At the DFT-r2SCAN level, hexagonal Fr3Al2H9 [P63/mmc] shows a formation energy per atom of -0.3 eV atom⁻¹.